compound; symmetry; case; theory; remark; result
TaSi2 (tantalum disilicide); P6_222, No. 180; beryllium diffusion via vacancies, substitutional on the Si site, paired with V_Si; DFT (r2SCAN); "not checked against measurements; activation energies built on it missed their lab check"; "E_m in the (001) plane 0.94 eV; upper bound on the migration barrier for three-dimensional diffusion 1.23 eV; maximum saddle-point energy of the dopant-moving jumps, with the lowest dopant–vacancy pair as zero 0.86 eV"
α-quartz SiO2; P3221; P on Si's site next to a vacancy of Si, net spin 1 μB at charge 0 and 0 μB at charge -1, in a metastable form at charge 0; HISS; such values missed their lab check; "vertical optical emission energy, conduction band to defect, charge 0 before capture 4.35 eV; vertical optical transition energy for electron ionization at q = -1 7.86 eV; photon energy of vertical emission on hole capture at charge -1, if radiative 1.12 eV; vertical hole photoionization energy of the defect in charge state 0 4.63 eV"
a shorted capacitor of wurtzite Al0.86Sc0.14N (0001) between Co(0001) electrodes; -; 8 cation planes thick, ordered alloy with zigzag chains of the rarer cation, hcp Co strained to fit the film, abrupt single-domain model; RPBE on r2SCAN+rVV10 geometries; "not checked against measurements; an electrode reconstructed"; electric field in the film perpendicular to the interfaces (positive in the polarisation direction) 1.3 MV/cm
wurtzite gallium mononitride; P6_3mc, No. 186; Fe_{Ga}–As_{N} center, charge +1, spin 2, about C3v symmetry, nucleus: Ga with 4 N at 1.94 to 1.95 Å, 3.25 Å from the atom with the most spin, mean of 6 alike; r2SCAN on HSE06 geometries; "may be spin-contaminated; the isotropic part lacks core polarization; in a test radical the isotropic part was over 25% off the all-electron value"; "isotropic hyperfine parameter a(⁶⁹Ga) 12.0 MHz; axial hyperfine coupling constant b of ⁶⁹Ga (with A∥ = a + 2b) 1.55 MHz"
rutile SnO2; -; rhenium-on-tin substitution, charge +2, spin 1/2, about D2h symmetry, nucleus: O with 1 Re at 1.94 Å and 2 Sn at 2.14 to 2.17 Å, 1.94 Å from the atom with the most spin, mean of 4 alike; hybrid DFT (HSE06); -; "¹⁷O hyperfine coupling (A_xx + A_yy + A_zz)/3 -0.44 MHz; ¹⁷O dipolar hyperfine coupling T (A∥ = a_iso + 2T) -5.84 MHz; ¹⁷O quadrupolar coupling constant C_Q 3.44 MHz; η 0.46; net unpaired spin inside the atomic Voronoi polyhedron 0.035 electrons; p contribution to the site's PAW-sphere spin magnetisation 0.004 electrons"
protolysis of Nb(N(CH3)2)5 by CH3OH in the gas phase, giving Nb(N(CH3)2)4(CH3O) and HN(CH3)2; -; -; ωB97M-V//ωB97X-D3(BJ); this method missed its lab check on transition metals' reaction enthalpies; "ΔH_rxn at 298 K -56.7 kJ mol⁻¹; reaction Gibbs energy Δ_rG at 100 °C and 1 bar -68.2 kJ mol⁻¹; reaction Gibbs energy Δ_rG at 200 °C and 1 bar -70.5 kJ mol⁻¹; reaction Gibbs energy Δ_rG at 300 °C and 1 bar -72.5 kJ mol⁻¹; reaction Gibbs energy Δ_rG at 400 °C and 1 bar -74.4 kJ mol⁻¹"
diamond (carbon); -; Se_{C} center, spin magnetic moments of 1 and 0 μB in charge states -1 and -2, respectively, metastable in charge state -1; DD-r2SCAN; such values missed their lab check; "lattice relaxation energy in charge state -1, starting from the relaxed structure of charge state -2 0.62 eV; S_HR in charge state -1, from the geometry of charge state -2 11; effective vibrational energy ħΩ of the charge -1 state along the -1/-2 configuration coordinate 57 meV; lattice relaxation energy in charge state -2, starting from the relaxed structure of charge state -1 0.70 eV; S_HR in charge state -2, from the geometry of charge state -1 13; effective vibrational energy ħΩ of the charge -2 state along the -1/-2 configuration coordinate 55 meV"
Si dangling bond (backed by one Ge, one O and one Si) with added NH2 near the interface of HfO2/SiO2 on Si0.5Ge0.5(001) strained to Si; -; 0.6 Å into Si0.5Ge0.5 from interface 1 (top (001) face of Si0.5Ge0.5, in contact with SiO2); hybrid DFT (HSE06); "one site in one model; shallow levels aren't counted; a lower structure may be missing"; stable charge state across the Si0.5Ge0.5 band gap 0.00 e
pristine Ir(111) slab; -; "band of the rock of CH3 bonded to C (mixed with the bend of CH bonded to two C and Ir; 3 modes per cell) at the reacting site after the step Pt(MeCp)Me3 → Pt(MeCp)Me2* + Me*, supercell cross-section 1.0 nm²"; r2SCAN+rVV10; "not checked against measurements; other bonds also changed, which the equation doesn't show; the product may have lower forms"; infrared intensity per cell for polarization perpendicular to the surface 0.9 km/mol
AlH2(CH3)(a) → AlH(CH3)(a) + H(a) on RuAl(110)-Al/Ru; -; -; r2SCAN+rVV10//rev-vdW-DF2; "the same calculation in rev-vdW-DF2 missed its lab check; the slab's lower magnetic state isn't used"; TS energy vs. gas-phase reactant -4.39 eV
an N vacancy near the interface of Al2SiO5 on GaN(0001); -; 0.8 Å into the GaN from interface 2, the N face, (000-1), of GaN against Al2SiO5, at a site bonded to 3 Ga + 1 Si; hybrid DFT (HSE06); "one site in one model; one charge is only metastable; includes a wider rearrangement of the stack; this method missed its lab check"; "trap energy E_T − E_V for the +1/-1 transition, with respect to the a-Al2SiO5 valence band 4.36 eV; E_CBM(a-Al2SiO5) − ε(+1/-1) 1.36 eV; defect transition level (0/-1) above E_V of GaN 3.33 eV; E_c − E(0/-1), GaN -0.12 eV; trap energy E_T − E_V for the 0/-1 transition, with respect to the a-Al2SiO5 valence band 4.28 eV; E_CBM(a-Al2SiO5) − ε(0/-1) 1.43 eV"
gas-phase reaction Al(N(CH3)2)3 + CH3 → Al(CH3NCH2)(N(CH3)2)2 + CH4; -; -; PW6B95-D3(BJ)//ωB97X-D3(BJ); the same calculation in ωB97M-V missed its lab check on activation energies; Δ‡H at 298 K (doublet PES, referenced to separated reactants) 21.9 kJ mol⁻¹